Computed values

Task: estimate the r²SCAN+rVV10 result for the reaction O-H* + MoO2Cl2 → O-MoO2Cl* + HCl at a full inhibitor layer of 2,2,6,6-tetramethyl-3,5-heptanedione (enol) (bound by Hthd + OH* → C11H19O2* + H2O; 1.4 per nm²), less one molecule per cell, on amorphous SiO₂ with 4.1 OH/nm² (lateral cell area: 1.45 nm²) (remark: not checked against measurements; one patch of a glass that a learned potential made; the slab has a lower form).
Answer: TS energy relative to separated reactants -0.41 eV, activation barrier from the adsorbed state 0.56 eV, ΔE_rxn (separated reactants → adsorbed products) -0.74 eV and ΔE_rxn (separated reactants → separated products) -0.33 eV

Task: estimate the r²SCAN+rVV10 result for the reaction PH3(g) → PH2* + H* (dissociative adsorption) at the two atoms of one dimer (bare Si and bare Si) on clean Si(001)-2×1, with one Ga atom just under the site (2.36 nm² cell) (remark: the adsorbed state is at another site).
Answer: ΔE_ZPE of the intrinsic activation barrier (adsorbed state → TS) -0.09 eV and ZPE contribution to the adsorption energy of the precursor state before reaction 0.09 eV

Task: estimate the r²SCAN+rVV10 result for N/F-substituted CaTiO₃ in the perovskite structure (1 O-site N and 1 O-site F per 8 f.u.) (stress-free P1 structure, lowest-energy arrangement identified) (remark: not checked against measurements).
Answer: mean calcium–ligand distance 2.463 angstrom, minimum Ca bond distance d_min 2.302 angstrom, ECoN(Ca) 7.6, greatest distance of any Ca atom from its ideal site 0.30 angstrom, mean titanium–ligand distance 1.951 angstrom and minimum Ti bond distance d_min 1.819 angstrom

Q: What does r2SCAN give for O on P's site in zinc-blende GaP (space group F-43m)?
A: The unpaired-electron count n_unp at a net charge of +1 is 0.0, the unpaired-electron count n_unp at a net charge of 0 is 1, the unpaired-electron count n_unp at a net charge of -1 is 0.0 and the μ_O in the PAW sphere at defect charge state q = 0 is 0.05 μ_B.

Task: estimate the ωB97M-V/SMD//B3LYP-D4 with no outer waters result for the aqueous [Hg(C₃H₄N₂)(H₂O)₅]²⁺ ion (distorted octahedral, singlet, ligand bound by 1 ring N, protonated at ring N; ligand, in any protonation state: imidazole).
Answer: Hg–N(ring) Wiberg bond index 0.36, lowest Hg–OH2 Wiberg bond index 0.06 and WBI_max(Hg–OH₂) 0.19

Q: What does r²SCAN+rVV10//rev-vdW-DF2 give for the reaction Rh(C2H4)2(Cp)* → Rh(C2H4)2* + (Cp)* on Rh(111) (remark: this method puts whole depositions too far uphill; the slab's lower magnetic state isn't used)?
A: The ΔE of reaction with adsorbates at infinite separation is -2.10 eV.

Q: What does rev-vdW-DF2//r²SCAN+rVV10 give for the reaction [C6H4N3]H* + HfCl4 → [C6H4N3]HfCl3* + HCl at a full inhibitor layer of benzotriazole (bound by benzotriazole → C6H5N3*; 2.0 per nm²) on clean (110) surface of tungsten (lateral cell area: 1.48 nm²) (remark: not checked against measurements; an unconfirmed saddle)?
A: The TS energy relative to separated reactants is 0.26 eV and the activation barrier from the adsorbed state is 1.42 eV.

Task: estimate the B2GP-PLYP-D3(BJ)//ωB97X-D3(BJ) result for the gas-phase dissociative ionization e⁻ + GaMe(PH3) → GaMe + PH3⁺ + 2 e⁻ (remark: not checked against measurements).
Answer: thermodynamic threshold energy at 0 K 9.83 eV

Q: What does LDA give for antipolar orthorhombic (Pbca) ZrO₂ co-doped with 3.12 cat.% Ga and 3.12 cat.% Nb (unstressed, disorder represented by a single Zr₃₀GaNbO₆₄ quasirandom cell) (remark: not checked against measurements)?
A: The shortest pseudocubic lattice parameter is 4.976 angstrom, the intermediate pseudo-cubic cell parameter is 5.021 angstrom and the max(a_pc, b_pc, c_pc) is 5.195 angstrom.

Q: What does r2SCAN give for an In atom (neighbours O at 2.06, 2.08, 2.12, 2.27 and 2.50 Å; nearest metal In at 3.19 Å; 2.26 Å from the defect) at an O vacancy (charge +1; the missing O was bonded to 3 In and 1 Zn; nearest metals In at 2.0 Å, In at 2.3 Å, Zn at 2.4 Å, In at 2.4 Å and Zn at 3.2 Å) in amorphous In-Ga-Zn-O (In:Ga:Zn = 4:1:1) (remark: a learned potential made the glass; it may ionize in a larger cell; this form is never the stable one in HSE06)?
A: The s-like net spin within the atom's PAW radius is 0.013 electrons, the p-projected spin density integrated over the atomic PAW sphere is 0.005 electrons and the d-projected spin population within the atomic PAW sphere is 0.004 electrons.

Q: What does optB88-vdW//rev-vdW-DF2 give for the reaction cyclo[CH(SiCl)CHCHCHCH]* → (Cp)* + SiCl* on Si-terminated tetragonal MoSi2(112) (remark: the same calculation in rev-vdW-DF2 missed its lab check; the surface itself rearranges)?
A: The activation energy from the adsorbed reactant is 0.86 eV.

Task: estimate the HSE06 on r²SCAN geometries result for an O atom (neighbours Ga at 1.84 Å (which has 4 O), Ga at 1.84 Å (4 O), Zn at 2.05 Å (4 O); 2.13 Å from the defect) at an O vacancy (charge +2; the missing O was bonded to 1 Ga and 2 Zn; nearest metals Ga at 1.9 Å, Zn at 2.9 Å, Ga at 2.9 Å, Zn at 3.0 Å and Zn at 3.1 Å) in amorphous Ga-Zn-O with Ga:Zn = 2:1 (remark: such values missed their lab check; a learned potential made the glass).
Answer: ¹⁷O quadrupolar coupling constant C_Q 4.63 MHz and η (EFG) 0.84